* InAlP2 (space group P-4m2), As on In's site: DD-RSH-CAM (remark: a charge may not be stable) (0/−) defect level above the top of the valence band 2.19 eV, (0/−) defect level below the bottom of the conduction band 0.19 eV, (−/2−) defect level above the top of the valence band 2.20 eV, (−/2−) defect level below the bottom of the conduction band 0.18 eV
* α-quartz SiO2 (space group P3_221), defect pair of a F atom occupying an O lattice site and a Sn atom occupying a Si lattice site (FO–SnSi), net spin 1 μB at charge 0 and 0 μB at charge -1, in a metastable form at charge 0: HISS (remark: it has rearranged away from the named sites; this method missed its lab check) (0/−) defect level above the top of the valence band 5.01 eV, (0/−) defect level below the bottom of the conduction band 3.97 eV
* bixbyite La2O3, N atom occupying an O lattice site (NO): DD-RSH-CAM (remark: r2SCAN misplaces the host's 4f levels; an unsure finite-size correction; the carriers may be the host's own; a charge may not be stable; the host's gap may be too wide; this method missed its lab check) (5+/4+) defect level above the top of the valence band 1.30 eV, (5+/4+) defect level below the bottom of the conduction band 4.91 eV
* 4H-SiC, defect pair of a Sc atom occupying a Si lattice site and a Sc atom occupying a Si lattice site (ScSi–ScSi), on the quasi-cubic site of Si and the quasi-cubic site of Si, net spin 0 μB at charge 0 and 1 μB at charge -1, in a metastable form at charge -1: r²SCAN (remark: the spin is unsure; may be a broken-symmetry spin state; this method missed its lab check) (0/−) defect level above the top of the valence band 0.23 eV, (0/−) defect level below the bottom of the conduction band 2.38 eV
* ordered Ga0.25Al0.75P (space group P-43m), Re atom occupying a Ga lattice site (ReGa), an ordered alloy: r2SCAN with HSE06 band edges (remark: spin-orbit coupling matters here, and is left out; less sure for a partly filled d or f shell) (2+/+) defect level above the top of the valence band 0.39 eV, (2+/+) defect level below the bottom of the conduction band 1.91 eV, (+/0) defect level above the top of the valence band 0.94 eV, (+/0) defect level below the bottom of the conduction band 1.37 eV, (0/−) defect level above the top of the valence band 2.16 eV, (0/−) defect level below the bottom of the conduction band 0.14 eV
* ordered GeSe0.75S0.25 (space group P-1), I atom occupying a S lattice site (IS), an ordered alloy: r2SCAN+rVV10 with HSE06 band edges + a hydrogenic model with r2SCAN's band mass (remark: this method missed its lab check) (+/0) defect level above the top of the valence band 1.44 eV, (+/0) defect level below the bottom of the conduction band 0.01 eV
* BiSbTe3 (space group P2/m), Pt on Bi's site, an ordered alloy: HSE (remark: an unsure finite-size correction; spin-orbit coupling matters here, and is left out; less sure for a partly filled d or f shell; this method missed its lab check) (+/−) defect level above the top of the valence band 0.37 eV, (+/−) defect level below the bottom of the conduction band 0.27 eV
* rhombohedral Bi2Se3 (space group R-3m), interstitial Pt: HSE (remark: a lower state may be missing; spin-orbit coupling matters here, and is left out; less sure for a partly filled d or f shell; this method missed its lab check) (2+/0) defect level above the top of the valence band 0.44 eV, (2+/0) defect level below the bottom of the conduction band 0.40 eV